Relaxed structures from a DFT study of I on As's site in GaAlAs2 (P-4m2)

They can include metastable forms and reference structures, such as a clean host or a free molecule. Learned potentials proposed many of the starting structures, and made any amorphous part.

A periodic cell (Al24As47Ga24I, charge +1, atomic moments summing to 0.4 μB), relaxed in r2SCAN:
96
Lattice="8.0284 0 -11.3381 4.0142 12.0426 -5.6691 8.0284 4.0142 11.3381" pbc="T T T"
As 10.037 8.029 -12.771
As 10.032 12.005 -12.734
As 14.05 12.002 -12.736
Ga 12.043 8.035 -11.351
Ga 12.043 12.047 -11.309
I 8.027 1.954 -9.942
As 12.051 6.032 -9.917
As 8.026 6.074 -9.884
As 8.023 10.019 -9.914
As 12.046 10.029 -9.918
As 16.055 14.028 -9.922
Al 10.06 6.03 -8.505
Al 10.035 10.034 -8.513
Al 14.05 10.035 -8.501
Al 14.06 14.046 -8.498
Al 10.253 2.009 -8.328
As 10.041 4.048 -7.054
As 6.024 4.05 -7.06
As 6.016 8.029 -7.084
As 10.03 8.031 -7.099
As 14.047 8.03 -7.089
As 10.049 12.038 -7.095
As 14.058 12.041 -7.092
As 6.116 12.064 -7.126
Ga 8.026 8.015 -5.681
Ga 12.035 8.027 -5.683
Ga 8.067 12.026 -5.656
Ga 12.052 12.041 -5.681
Ga 16.064 12.032 -5.682
Ga 8.031 4.012 -5.631
Ga 12.066 4.011 -5.639
Ga 4.013 7.968 -5.65
As 4.012 1.991 -4.254
As 8.041 10.021 -4.252
As 12.031 10.034 -4.265
As 12.05 14.041 -4.252
As 16.041 14.039 -4.253
As 8.029 2.007 -4.23
As 4.027 5.976 -4.237
As 8.032 6.026 -4.235
As 12.041 6.033 -4.25
As 4.018 9.961 -4.207
As 16.054 10.035 -4.248
Al 14.055 6.027 -2.866
Al 14.034 10.057 -2.864
Al 18.045 14.038 -2.854
Al 6.01 2.001 -2.83
Al 6.026 6.008 -2.822
Al 10.043 6.017 -2.827
Al 6.042 10.014 -2.845
Al 10.042 10.03 -2.834
Al 10.063 14.051 -2.823
Al 14.045 14.05 -2.832
As 2.042 4.02 -1.451
As 13.956 4.042 -1.458
As 14.005 8.039 -1.451
As 6.015 4.002 -1.415
As 10.019 4.011 -1.419
As 6.027 8.021 -1.421
As 10.034 8.024 -1.42
As 10.033 12.037 -1.428
As 14.053 12.04 -1.428
Ga 16.052 8.354 -0.214
Ga 4.027 4.034 0.015
Ga 8.019 4.003 0.002
Ga 12.005 4.001 0.013
Ga 8.027 8.019 0.004
Ga 12.02 8.059 0.015
Ga 8.044 12.022 0.014
Ga 12.042 12.057 -0.016
Ga 16.064 12.071 -0.021
Ga 16.035 16.033 0.015
As 4.046 2.009 1.417
As 8.02 6.011 1.418
As 12.016 6.029 1.41
As 8.027 10.021 1.428
As 12.032 10.057 1.423
As 12.036 14.052 1.409
Al 6.025 6.027 2.839
Al 10.012 6.026 2.839
Al 10.027 10.036 2.844
Al 14.025 10.052 2.836
Al 10.037 14.053 2.835
Al 14.037 14.051 2.833
Al 13.832 6.024 3.009
As 6.018 4.02 4.246
As 10.036 4.019 4.242
As 10.043 12.041 4.249
As 10.035 8.027 4.251
Ga 12.042 15.205 5.045
Ga 8.027 4.005 5.654
Ga 8.023 8.037 5.664
Ga 12.025 8.007 5.683
As 8.027 6.021 7.07
Al 10.027 6.02 8.472
Al 10.042 10.052 8.479

A periodic cell (Al24As47Ga24I, charge -2), relaxed in r2SCAN:
96
Lattice="8.0284 0 -11.3381 4.0142 12.0426 -5.6691 8.0284 4.0142 11.3381" pbc="T T T"
As 10.002 8.044 -12.742
As 10.021 12.001 -12.747
As 14.053 11.999 -12.747
Ga 12.021 8.038 -11.368
Ga 8.027 8.106 -11.259
Ga 8.025 12.03 -11.301
Ga 12.035 12.032 -11.331
I 8.024 1.998 -9.977
As 12.044 6.025 -9.935
As 8.027 6.055 -9.898
As 12.037 10.025 -9.909
As 16.092 14.029 -9.9
As 7.97 10.084 -9.845
Al 10.027 6.038 -8.532
Al 14.049 10.038 -8.499
Al 10.013 10.054 -8.507
Al 10.167 1.996 -8.392
As 6.007 4.05 -7.085
As 10.036 4.037 -7.084
As 6.005 8.008 -7.077
As 10.052 8.039 -7.104
As 14.043 8.026 -7.092
As 10.089 12.049 -7.078
As 6.12 12.129 -7.067
As 14.063 12.056 -7.104
Ga 8.018 4.017 -5.667
Ga 12.045 3.998 -5.654
Ga 8.027 8.012 -5.706
Ga 12.035 8.067 -5.658
Ga 12.077 12.027 -5.654
Ga 16.08 12.017 -5.709
Ga 8.078 12.054 -5.676
Ga 4.011 4.025 -5.64
Ga 4.025 7.959 -5.607
As 4.035 2.01 -4.269
As 8.03 2.007 -4.254
As 12.028 6.027 -4.28
As 8.037 10.024 -4.273
As 16.063 10.029 -4.295
As 16.058 14.03 -4.262
As 3.967 5.981 -4.189
As 8.025 6.023 -4.244
As 4.015 10 -4.229
As 12.097 10.053 -4.207
As 12.058 14.043 -4.234
Al 10.05 2.01 -2.852
Al 6.016 10.009 -2.87
Al 10.044 10.022 -2.86
Al 18.077 14.021 -2.857
Al 2.05 2.011 -2.844
Al 6.022 2.006 -2.83
Al 6.003 6.001 -2.838
Al 10.04 6.018 -2.834
Al 14.011 6.017 -2.849
Al 14.151 9.996 -2.756
Al 17.979 9.99 -2.751
Al 10.062 14.045 -2.802
Al 14.065 14.037 -2.823
As 2.09 3.941 -1.401
As 6.054 4.007 -1.407
As 10.026 4.01 -1.419
As 13.959 4.068 -1.428
As 6.014 8.018 -1.43
As 10.001 8.026 -1.418
As 13.945 7.952 -1.415
As 10.032 12.015 -1.427
As 14.073 12.051 -1.405
Ga 16.047 9.182 -0.877
Ga 4.045 4 -0.004
Ga 8.041 4.003 0.009
Ga 12.023 4.008 0.004
Ga 8.003 8.014 -0.002
Ga 12.002 8.02 0.001
Ga 8.037 12.037 0.014
Ga 12.052 12.057 -0.032
As 4.057 2.005 1.447
As 8.03 6.013 1.435
As 12.016 6.015 1.436
As 8.03 10.021 1.426
As 12.035 10.041 1.408
As 12.041 14.053 1.374
Al 6.006 6.026 2.83
Al 10.04 10.038 2.842
Al 14.059 10.057 2.808
Al 10.031 6.016 2.86
Al 10.105 14.079 2.883
Al 13.946 14.1 2.935
Al 13.915 6.016 2.959
As 10.045 8.026 4.25
As 6.026 4.028 4.254
As 10.048 4.01 4.253
As 10.065 12.034 4.25
Ga 12.052 14.896 4.79
Ga 8.039 4.024 5.67
Ga 8.03 8.024 5.661
As 8.031 6.027 7.109

A periodic cell (Al12As23Ga12I, charge +2), relaxed in HSE06:
48
Lattice="-4.0142 -8.0284 -5.6691 4.0142 -8.0284 5.6691 -8.0284 4.0142 5.6691" pbc="T T T"
Al -6.287 -6.023 -2.636
As -2.059 -12.033 -1.467
As -6.022 -8.065 -1.392
As -2.002 -8.065 -1.384
As -6.022 -3.98 -1.387
As -2.003 -3.972 -1.388
Ga -4.034 -12.012 0.007
Ga -4.015 -8.011 0.03
Ga -8.032 -4.027 0.039
Ga -4.009 -4.027 0.031
I 0.004 -14.046 1.44
As -4.021 -10.027 1.423
As -0.014 -10.002 1.449
As -8.012 -6.035 1.419
As -3.991 -6.019 1.43
As 0.002 -6.021 1.432
As -7.994 -1.999 1.41
As -4.013 -2.015 1.424
As -0.004 -2.046 1.446
Al -6.038 -10.033 2.806
Al -2.04 -10.026 2.841
Al -10.015 -6 2.804
Al -5.999 -5.999 2.815
Al -1.994 -6.019 2.847
Al -5.999 -2.011 2.849
Al -2.028 -2.018 2.836
Al -9.766 -2.004 3.044
As -5.972 -12.051 4.203
As -5.97 -8.023 4.208
As -2.007 -8.029 4.245
As 1.954 -8.039 4.199
As -6.021 -4.019 4.244
As -2.004 -4.014 4.242
As -6.016 0.001 4.24
Ga -8.029 -7.68 5.412
Ga -8.031 3.663 5.409
Ga -0.016 -8.064 5.676
Ga -3.995 -8.007 5.681
Ga -8.001 -3.992 5.686
Ga -4.012 -4.011 5.652
Ga -8.001 -0.024 5.682
Ga -4.031 -0.015 5.682
As -0.015 -6.026 7.047
As -4.009 -6.008 7.074
As -4.015 -2.019 7.08
Al -6.004 -6.039 8.466
Al -2.006 -6.046 8.475
Al -6.005 -2.007 8.473

A periodic cell (Al12As23Ga12I, charge +1, net moment 1 μB), relaxed in HSE06:
48
Lattice="-4.0142 -8.0284 -5.6691 4.0142 -8.0284 5.6691 -8.0284 4.0142 5.6691" pbc="T T T"
Al -6.246 -6.012 -2.675
As -2.055 -12.045 -1.474
As -6.016 -8.051 -1.403
As -1.997 -8.054 -1.408
As -6.019 -3.979 -1.389
As -1.983 -3.98 -1.383
Ga -4.03 -12.024 0.005
Ga -4.004 -8.009 0.012
Ga -8.022 -4.014 0.041
Ga -3.996 -4.024 0.017
Ga 0.023 -4.062 0.053
I -0.01 -14.128 1.397
As -4.008 -10.02 1.41
As 0.017 -10.038 1.45
As -0.011 -6.069 1.434
As -8.011 -6.035 1.42
As -3.997 -6.016 1.426
As -8.009 -1.982 1.413
As -4.016 -2.023 1.429
As -0.01 -2.059 1.463
Al -6.03 -10.016 2.79
Al -2.018 -10.032 2.828
Al -10.024 -6.01 2.802
Al -6.003 -5.996 2.822
Al -2.021 -2.016 2.838
Al -2.003 -6.034 2.854
Al -6.008 -1.991 2.85
Al -9.836 -1.99 3.001
As -5.935 -11.985 4.205
As -5.983 -8.022 4.209
As 1.925 -8.005 4.207
As -6.027 -4.007 4.237
As -2.007 -4.018 4.238
As -2.015 -8.043 4.251
As -6.031 0.011 4.252
Ga -8.019 3.143 5.025
Ga -8.039 -7.75 5.451
Ga -4.014 -4.024 5.644
Ga -0.018 -8.059 5.682
Ga -4.005 -7.99 5.679
Ga -8.008 -4.032 5.687
Ga -4.03 -0.011 5.669
As -3.993 -5.996 7.085
As -0.029 -6.032 7.056
As -4.016 -2.02 7.065
Al -5.974 -6.009 8.509
Al -2.015 -5.998 8.528
Al -6.012 -2.017 8.465

A periodic cell (Al12As23Ga12I), relaxed in HSE06:
48
Lattice="-4.0142 -8.0284 -5.6691 4.0142 -8.0284 5.6691 -8.0284 4.0142 5.6691" pbc="T T T"
Al -6.25 -6.006 -2.689
As -2.049 -12.046 -1.468
As -1.984 -8.059 -1.416
As -6.02 -8.047 -1.407
As -6.005 -3.977 -1.394
As -1.975 -4.002 -1.38
Ga -4.026 -12.038 0.018
Ga 0.023 -8.074 0.036
Ga -3.996 -8 -0.004
Ga -8.024 -3.986 0.014
Ga -3.985 -4.016 0.013
Ga 0.021 -4.079 0.079
I -0.018 -14.173 1.371
As -3.987 -10.008 1.394
As -0.01 -6.092 1.442
As -8.019 -6.015 1.407
As -4.001 -6.011 1.427
As -8.01 -1.964 1.414
As -4.011 -2.006 1.42
As 0.079 -10.049 1.492
As -0.015 -2.044 1.454
Al -6.006 -10.016 2.784
Al -1.992 -10.033 2.815
Al -10.043 -6.023 2.794
Al -6.016 -5.985 2.818
Al -6.003 -1.975 2.844
Al -2.004 -2.018 2.827
Al -2.004 -6.041 2.859
Al -9.854 -1.995 2.987
As -2.026 -8.052 4.249
As -6.005 -8.015 4.191
As -6.036 -3.992 4.228
As -2 -4.014 4.233
As -5.961 -11.897 4.265
As 1.94 -7.948 4.287
As -6.031 0.01 4.26
Ga -8.014 2.847 4.813
Ga -8.042 -7.747 5.476
Ga -4.013 -4.014 5.622
Ga -4.023 -7.984 5.652
Ga -0.03 -8.017 5.685
Ga -4.033 -0.014 5.676
As -3.988 -5.987 7.039
As -0.091 -6.02 7.108
As -4.016 -2.024 7.076
Al -6.02 -2.035 8.489
Al -5.877 -5.964 8.593
Al -2.107 -5.938 8.61

A periodic cell (Al12As23Ga12I, charge -1, net moment 1 μB), relaxed in HSE06 with forces of up to 0.10 eV/Å left:
48
Lattice="-4.0142 -8.0284 -5.6691 4.0142 -8.0284 5.6691 -8.0284 4.0142 5.6691" pbc="T T T"
Al -6.204 -5.998 -2.701
Al -1.91 -5.998 -2.696
As -2.1 -12.142 -1.409
As -6.041 -8.044 -1.408
As -2.018 -8.027 -1.395
As -1.987 -3.959 -1.398
As -6.025 -3.946 -1.413
Ga -4.024 -7.962 0.014
Ga -8.035 -3.991 -0.007
Ga -4.003 -4.013 0.006
Ga -0.034 -8.008 0.081
Ga -0.013 -3.991 0.092
I -0.043 -13.969 1.369
As -0.03 -10.057 1.438
As -4.019 -10.013 1.371
As -8.032 -6 1.367
As -8.044 -1.986 1.433
As -4.026 -1.996 1.417
As -4.086 -5.976 1.455
As -0.065 -6.003 1.458
As 0.048 -1.993 1.504
Al -6.024 -9.984 2.762
Al -2.025 -9.991 2.81
Al 1.978 -10.003 2.818
Al 1.966 -6.01 2.805
Al -6.028 -1.98 2.849
Al -2.009 -2 2.816
Al -9.931 -6.071 2.923
Al -6.12 -6.027 2.912
Al -2.068 -6 2.852
As -5.956 -11.952 4.177
As -5.964 -8.089 4.23
As 1.92 -7.996 4.199
As -2.072 -3.991 4.244
As -2.029 -8.01 4.257
As -6.09 -3.962 4.258
As -6.082 0.02 4.252
Ga -8.055 -6.868 4.788
Ga -8.027 3.172 5.045
Ga -4.076 -3.992 5.649
Ga -4.06 0.019 5.644
Ga -4.021 -8.003 5.67
Ga -0.024 -8.018 5.672
Ga -0.054 -4.009 5.652
As -4.037 -5.991 7.079
As -0.061 -6.017 7.092
As -4.05 -1.984 7.07
Al -2.071 -5.984 8.544

A periodic cell (Al12As23Ga12I, charge -2), relaxed in HSE06 with forces of up to 0.14 eV/Å left:
48
Lattice="-4.0142 -8.0284 -5.6691 4.0142 -8.0284 5.6691 -8.0284 4.0142 5.6691" pbc="T T T"
Al -6.213 -5.995 -2.714
Al -1.918 -6.004 -2.705
As -2.107 -12.141 -1.403
As -6.046 -8.04 -1.409
As -2.008 -8.034 -1.398
As -1.976 -3.978 -1.396
As -6.007 -3.943 -1.425
Ga -4.019 -7.949 0
Ga -8.028 -3.964 -0.033
Ga -3.989 -4.005 -0.001
Ga -0.03 -8.025 0.099
Ga -0.008 -4.01 0.117
I -0.047 -14.01 1.361
As -4 -10.001 1.355
As -8.045 -5.98 1.357
As -8.036 -1.971 1.437
As -4.02 -1.983 1.408
As 0.023 -10.076 1.452
As -4.091 -5.967 1.454
As -0.06 -6.023 1.479
As 0.04 -1.976 1.486
Al -5.992 -9.981 2.764
Al -1.996 -9.994 2.788
Al 1.965 -6.031 2.835
Al -6.016 -1.964 2.846
Al -1.991 -1.999 2.803
Al -9.961 -6.083 2.91
Al -6.138 -6.006 2.909
Al -2.073 -6.009 2.858
As -5.964 -11.87 4.233
As -5.964 -8.065 4.208
As -2.072 -3.988 4.234
As -2.035 -8.024 4.255
As 1.926 -7.96 4.273
As -6.097 -3.943 4.255
As -6.071 0.017 4.267
Ga -8.065 -6.858 4.783
Ga -8.025 2.874 4.826
Ga -4.076 -3.981 5.632
Ga -4.031 -7.997 5.653
Ga -0.038 -7.976 5.68
Ga -0.06 -4.024 5.665
Ga -4.057 0.011 5.662
As -4.043 -5.978 7.038
As -0.127 -6.003 7.147
As -4.042 -1.992 7.091
Al -5.987 -5.951 8.548
Al -2.175 -5.931 8.633

A periodic cell (Al12As23Ga12I, charge -4), relaxed in HSE06 with forces of up to 0.11 eV/Å left:
48
Lattice="-4.0142 -8.0284 -5.6691 4.0142 -8.0284 5.6691 -8.0284 4.0142 5.6691" pbc="T T T"
I -4.002 -5.822 -3.12
Al -2.15 -9.864 -3.023
Al -1.591 -5.903 -2.236
Al -7.139 -5.964 -2.066
As -2.092 -11.975 -1.75
As -6.066 -8.069 -1.331
As -1.845 -8.137 -1.317
As -6.097 -3.871 -1.267
As -1.772 -3.78 -1.114
Ga -3.958 -8.017 -0.034
Ga -3.965 -3.947 0.015
Ga -8.143 -3.934 0.078
Ga 0.078 -8.431 0.179
Ga 0.144 -3.684 0.538
As -0.056 -6.206 1.144
As -0.024 -1.256 1.208
As 0.061 -10.58 1.343
As -3.949 -10.08 1.311
As -8.076 -6.038 1.369
As -3.994 -6.008 1.4
As -8.075 -1.937 1.53
As -4.033 -1.945 1.457
Al -5.941 -10.068 2.742
Al -1.907 -6.066 2.74
Al 1.816 -6.079 2.671
Al -1.908 -1.848 2.711
Al -1.934 -10.124 2.75
Al -6.04 -6.009 2.78
Al -6.047 -1.981 2.923
As 1.938 -8.092 4.03
As -5.978 -8.049 4.136
As -1.969 -3.964 4.058
As -6.05 -11.989 4.214
As -2.015 -8.083 4.158
As -6.018 -4.063 4.253
As -6.141 -0.028 4.35
Ga -8.16 -11.243 5.343
Ga -8.137 -8.63 5.271
Ga 0.045 -4.021 5.466
Ga 0.024 -8.044 5.555
Ga -3.937 -4.064 5.607
Ga -3.994 -8.019 5.661
Ga -4.091 -0.105 5.689
As 0.105 -5.999 6.872
As -3.845 -6.04 7.107
As -4.044 -2.103 7.11
Al -5.961 -6.169 8.416
Al -1.695 -6.066 8.641

A periodic cell (Al12As23Ga12I, charge -3, net moment 1 μB), relaxed in HSE06:
48
Lattice="-4.0142 -8.0284 -5.6691 4.0142 -8.0284 5.6691 -8.0284 4.0142 5.6691" pbc="T T T"
I -4.638 -6.899 -4.242
Al -2.003 -10.073 -2.689
Al -6.408 -6.057 -2.613
As -2.022 -7.83 -1.633
As -1.943 -3.964 -1.463
As -5.991 -3.976 -1.422
As -6.11 -8.074 -1.275
As -1.752 -12.06 -1.243
Ga -3.93 -7.966 -0.077
Ga -0.096 -8.041 -0.088
Ga -3.897 -12.046 -0.049
Ga -3.922 -3.971 -0.047
Ga -8.009 -3.938 0.02
Ga -8.086 -8.07 0.145
Ga 0.009 -4.123 0.052
As -3.957 -9.995 1.336
As -0.027 -10.035 1.319
As 0.041 -6.116 1.427
As -3.968 -5.964 1.383
As -3.965 -1.989 1.416
As -7.967 -1.924 1.411
As -8.059 -5.973 1.454
As 0.05 -2.149 1.495
Al -10.202 -1.659 2.471
Al -5.933 -9.967 2.793
Al -1.963 -10.013 2.773
Al 1.924 -9.961 2.796
Al -5.989 -5.956 2.782
Al -1.965 -6.009 2.825
Al -5.974 -1.963 2.829
Al -1.963 -1.989 2.849
Al 2 -5.947 2.933
As -5.952 -7.949 4.125
As -1.938 -8.026 4.22
As 1.936 -7.998 4.227
As -6.038 -3.973 4.22
As -5.978 -11.839 4.306
As -1.981 -4.004 4.251
As -6.006 0.006 4.279
Ga -8.055 2.75 4.812
Ga -3.967 -8 5.559
Ga -4.016 -4.013 5.645
Ga 0.019 -7.967 5.719
Ga -7.451 -8.295 6.139
As -4.078 -6.016 7.035
As -0.235 -5.962 7.148
As -4.026 -2.067 7.177
Al -2.238 -5.907 8.665

A periodic cell (Al12As23Ga12I, charge +2), relaxed in DD-RSH-CAM:
48
Lattice="-4.0142 -8.0284 -5.6691 4.0142 -8.0284 5.6691 -8.0284 4.0142 5.6691" pbc="T T T"
Al -6.287 -6.024 -2.638
As -2.065 -12.036 -1.474
As -6.016 -8.068 -1.398
As -2.003 -8.067 -1.39
As -6.019 -3.979 -1.392
As -2.003 -3.966 -1.391
Ga -4.036 -12.009 0.01
Ga -4.014 -8.009 0.032
Ga -8.028 -4.03 0.04
Ga -4.009 -4.03 0.033
I -0.001 -14.048 1.427
As -4.027 -10.024 1.432
As -8.007 -6.039 1.426
As -3.99 -6.02 1.444
As 0.001 -6.021 1.437
As -7.997 -1.998 1.411
As -4.018 -2.02 1.433
As -0.012 -10.003 1.464
As -0.003 -2.045 1.459
Al -6.046 -10.034 2.805
Al -2.042 -10.029 2.841
Al -10.009 -6.002 2.805
Al -6 -6.001 2.82
Al -1.992 -6.02 2.849
Al -6.006 -2.011 2.848
Al -2.03 -2.015 2.835
Al -9.767 -2.002 3.046
As -5.967 -12.047 4.198
As -5.964 -8.028 4.202
As -2.006 -8.031 4.236
As 1.947 -8.035 4.194
As -6.023 -4.017 4.236
As -2.001 -4.011 4.232
As -6.018 0 4.232
Ga -8.029 -7.688 5.415
Ga -8.032 3.672 5.412
Ga -4.012 -4.013 5.645
Ga -0.02 -8.068 5.678
Ga -3.992 -8.003 5.682
Ga -8.002 -3.997 5.686
Ga -8.001 -0.021 5.682
Ga -4.03 -0.014 5.675
As -0.017 -6.027 7.049
As -4.002 -6.003 7.082
As -4.018 -2.021 7.077
Al -5.997 -6.035 8.468
Al -2.003 -6.043 8.48
Al -6.004 -2.007 8.47

A periodic cell (Al12As23Ga12I, charge +1, net moment 1 μB), relaxed in DD-RSH-CAM:
48
Lattice="-4.0142 -8.0284 -5.6691 4.0142 -8.0284 5.6691 -8.0284 4.0142 5.6691" pbc="T T T"
Al -6.241 -6.012 -2.682
As -2.053 -12.048 -1.477
As -2 -8.051 -1.415
As -6.011 -8.048 -1.408
As -6.021 -3.98 -1.397
As -1.982 -3.979 -1.391
Ga -4.03 -12.022 0.003
Ga -4.003 -8.011 0.014
Ga -8.021 -4.018 0.043
Ga -3.997 -4.023 0.014
Ga 0.022 -4.054 0.056
I -0.012 -14.153 1.387
As -4.008 -10.022 1.418
As -0.012 -6.068 1.438
As -8.01 -6.039 1.428
As -3.997 -6.014 1.429
As -8.011 -1.98 1.414
As -4.018 -2.027 1.437
As 0.017 -10.043 1.455
As -0.011 -2.047 1.474
Al -6.033 -10.012 2.789
Al -2.016 -10.031 2.829
Al -10.023 -6.011 2.805
Al -6 -5.997 2.824
Al -2.023 -2.014 2.842
Al -2.005 -6.035 2.854
Al -6.011 -1.992 2.851
Al -9.843 -1.989 2.994
As -5.934 -11.978 4.202
As -5.983 -8.024 4.206
As -2.011 -8.043 4.248
As 1.927 -7.999 4.204
As -6.027 -4.007 4.232
As -2.009 -4.019 4.233
As -6.035 0.013 4.245
Ga -8.018 3.152 5.032
Ga -8.039 -7.766 5.459
Ga -4.014 -4.027 5.644
Ga -0.016 -8.063 5.685
Ga -4.004 -7.986 5.679
Ga -8.01 -4.034 5.687
Ga -4.03 -0.009 5.664
As -3.992 -5.997 7.097
As -0.028 -6.03 7.057
As -4.016 -2.019 7.065
Al -5.976 -6.006 8.511
Al -2.01 -5.994 8.53
Al -6.01 -2.014 8.462

A periodic cell (Al12As23Ga12I), relaxed in DD-RSH-CAM:
48
Lattice="-4.0142 -8.0284 -5.6691 4.0142 -8.0284 5.6691 -8.0284 4.0142 5.6691" pbc="T T T"
Al -6.245 -6.012 -2.692
As -2.048 -12.043 -1.469
As -6.022 -8.05 -1.411
As -1.984 -8.06 -1.418
As -6 -3.98 -1.407
As -1.986 -4.003 -1.391
Ga 0.024 -8.075 0.037
Ga -3.997 -8.002 -0.005
Ga -8.021 -3.988 0.01
Ga -3.988 -4.016 0.018
Ga 0.017 -4.077 0.07
I -0.016 -14.169 1.378
As -3.986 -10.012 1.397
As -0.007 -6.09 1.447
As -8.027 -6.014 1.409
As -4.001 -6.015 1.435
As -8.007 -1.97 1.419
As -4.013 -2.003 1.429
As 0.075 -10.056 1.497
As -0.014 -2.043 1.461
Al -6.003 -10.01 2.785
Al -1.993 -10.032 2.816
Al -10.043 -6.022 2.799
Al -6.021 -5.984 2.814
Al -6.004 -1.976 2.85
Al -2.004 -2.017 2.829
Al -2.001 -6.039 2.858
Al -9.855 -1.998 2.985
As -5.998 -8.009 4.187
As -2.023 -8.05 4.243
As -6.037 -3.996 4.224
As -2.003 -4.013 4.226
As -5.964 -11.9 4.254
As 1.944 -7.945 4.282
As -6.031 0.014 4.254
Ga -8.014 2.853 4.822
Ga -8.038 -7.76 5.479
Ga -4.014 -4.011 5.622
Ga -4.019 -7.987 5.656
Ga -0.029 -8.016 5.688
Ga -0.014 -4.011 5.682
Ga -4.034 -0.012 5.675
As -3.995 -5.984 7.045
As -0.087 -6.017 7.114
As -4.013 -2.022 7.083
Al -6.018 -2.028 8.49
Al -5.885 -5.965 8.591
Al -2.104 -5.942 8.602

A periodic cell (Al12As23Ga12I, charge -1, net moment 1 μB), relaxed in DD-RSH-CAM:
48
Lattice="-4.0142 -8.0284 -5.6691 4.0142 -8.0284 5.6691 -8.0284 4.0142 5.6691" pbc="T T T"
Al -6.2 -5.994 -2.715
As -2.095 -12.143 -1.414
As -6.039 -8.036 -1.422
As -2.026 -8.025 -1.403
As -6.023 -3.951 -1.419
As -2.001 -3.963 -1.402
Ga -4.028 -7.966 0.012
Ga -8.033 -3.996 -0.006
Ga -4.009 -4.01 0.014
Ga -0.037 -8.008 0.075
Ga -0.016 -3.99 0.081
I -0.031 -13.971 1.374
As -0.029 -10.059 1.446
As -4.016 -10.014 1.38
As -8.039 -6.005 1.374
As -8.037 -1.99 1.434
As -4.028 -1.99 1.428
As -4.083 -5.982 1.461
As -0.063 -6.002 1.46
As 0.046 -1.996 1.512
Al -6.024 -9.984 2.763
Al -2.025 -9.996 2.815
Al 1.978 -10.005 2.824
Al 1.967 -6.011 2.804
Al -2.009 -1.998 2.818
Al -9.937 -6.069 2.925
Al -6.12 -6.024 2.905
Al -2.065 -6.002 2.852
Al -6.029 -1.981 2.856
Al -9.932 -1.984 2.968
As -5.955 -11.954 4.171
As -5.967 -8.084 4.224
As -2.031 -8.012 4.25
As 1.919 -7.995 4.196
As -2.064 -3.992 4.235
As -6.077 0.024 4.247
As -6.088 -3.967 4.255
Ga -8.056 -6.873 4.797
Ga -8.027 3.179 5.055
Ga -4.07 -3.988 5.645
Ga -4.055 0.019 5.641
Ga -4.021 -8.003 5.675
Ga -0.027 -8.015 5.673
Ga -0.051 -4.009 5.655
As -4.046 -5.986 7.081
As -0.068 -6.016 7.099
As -4.049 -1.982 7.077
Al -2.077 -5.986 8.542

A periodic cell (Al12As23Ga12I, charge -2), relaxed in DD-RSH-CAM:
48
Lattice="-4.0142 -8.0284 -5.6691 4.0142 -8.0284 5.6691 -8.0284 4.0142 5.6691" pbc="T T T"
Al -6.215 -5.992 -2.727
As -2.102 -12.141 -1.409
As -6.044 -8.033 -1.424
As -2.017 -8.03 -1.408
As -6.005 -3.95 -1.429
As -1.985 -3.981 -1.401
Ga -4.024 -7.953 -0.001
Ga -8.029 -3.971 -0.032
Ga -3.993 -4.001 0.005
Ga -0.034 -8.025 0.089
Ga -0.01 -4.012 0.108
I -0.039 -14.012 1.377
As -3.997 -10.003 1.365
As -8.049 -5.984 1.366
As -8.03 -1.977 1.435
As -4.023 -1.977 1.421
As 0.022 -10.076 1.46
As -4.088 -5.97 1.458
As -0.06 -6.025 1.483
As 0.038 -1.978 1.493
Al -5.995 -9.979 2.762
Al -1.996 -9.999 2.795
Al 1.968 -6.031 2.831
Al -1.992 -1.998 2.807
Al 2.04 -9.97 2.881
Al -9.965 -6.08 2.912
Al -6.136 -6.002 2.904
Al -2.071 -6.01 2.859
Al -6.02 -1.965 2.851
Al -9.939 -1.989 2.958
As -5.971 -11.87 4.228
As -5.966 -8.06 4.202
As -2.037 -8.025 4.249
As -2.065 -3.988 4.228
As 1.927 -7.96 4.267
As -6.093 -3.946 4.251
As -6.067 0.02 4.262
Ga -8.065 -6.861 4.791
Ga -8.026 2.88 4.836
Ga -4.071 -3.98 5.63
Ga -4.031 -7.997 5.657
Ga -0.04 -7.976 5.682
Ga -0.057 -4.024 5.668
Ga -4.051 0.015 5.656
As -4.046 -5.974 7.046
As -4.041 -1.988 7.093
As -0.134 -6.003 7.151
Al -2.174 -5.933 8.633

A periodic cell (Al12As23Ga12I, charge -4), relaxed in DD-RSH-CAM with forces of up to 0.11 eV/Å left:
48
Lattice="-4.0142 -8.0284 -5.6691 4.0142 -8.0284 5.6691 -8.0284 4.0142 5.6691" pbc="T T T"
I -4.002 -5.833 -3.118
Al -2.147 -9.865 -3.022
Al -1.586 -5.905 -2.232
Al -7.139 -5.965 -2.062
As -2.091 -11.972 -1.756
As -6.066 -8.07 -1.338
As -1.843 -8.139 -1.323
As -6.1 -3.868 -1.275
As -1.771 -3.777 -1.119
Ga -3.957 -8.017 -0.037
Ga -3.967 -3.946 0.012
Ga -8.145 -3.936 0.082
Ga 0.082 -8.427 0.178
Ga 0.144 -3.68 0.529
As -0.057 -6.193 1.145
As -0.023 -1.26 1.212
As 0.062 -10.579 1.343
As -3.948 -10.078 1.319
As -8.074 -6.042 1.374
As -3.996 -6.006 1.401
As -4.037 -1.951 1.47
As -8.079 -1.933 1.531
Al -5.942 -10.07 2.746
Al -1.93 -10.12 2.749
Al -1.909 -6.065 2.741
Al 1.816 -6.079 2.675
Al -1.907 -1.852 2.712
Al -6.039 -6.007 2.783
Al -6.054 -1.981 2.924
As 1.935 -8.098 4.023
As -5.985 -8.048 4.134
As -1.966 -3.964 4.052
As -6.051 -11.996 4.212
As -2.01 -8.081 4.154
As -6.015 -4.06 4.251
As -6.145 -0.024 4.344
Ga -8.164 -11.247 5.341
Ga -8.142 -8.624 5.281
Ga 0.048 -4.018 5.47
Ga 0.026 -8.05 5.561
Ga -3.932 -4.066 5.607
Ga -3.996 -8.019 5.656
Ga -4.092 -0.106 5.689
As 0.112 -5.999 6.88
As -3.844 -6.043 7.111
As -4.044 -2.104 7.116
Al -5.959 -6.171 8.412
Al -1.7 -6.066 8.634
